Computed values

We ran ωB97M-V//r2SCAN+rVV10 on the etch step (*O)2(*S)SiF + HF(g) + H2O(g) → (*O)(*S)SiF2 + *OH + H2O(g) (HF breaking the Si-O back bond, with H2O as the proton's relay; S in place of one of the site's O neighbours) on hydroxylated (101) surface of α-cristobalite SiO<sub>2</sub> with 4.9 single silanol groups nm⁻² (1.63 nm² slab cell) (remark: not checked against measurements; a better way to the gas may need less) and found that its E<sub>des</sub> of the gaseous product is 0.39 eV. We ran rev-vdW-DF2//r2SCAN+rVV10 on the reaction O-H* + (O)2Hf(NMe2)2* → (O)3Hf(NMe2)* + HNMe2 (later ligand exchange; following O-H* + Hf(NMe2)4 → O-Hf(NMe2)3* + HNMe2 and then O-H* + O-Hf(NMe2)3* → (O)2Hf(NMe2)2* + HNMe2; the grafted Hf is bonded to four O of the surface) on hydroxylated monoclinic HfO<sub>2</sub>(-111) with 2.3 terminal and 2.3 bridging OH/nm² (in-plane supercell area 1.31 nm²) (remark: not checked against measurements; may be largely strain) and found that its product desorption energy is 1.65 eV.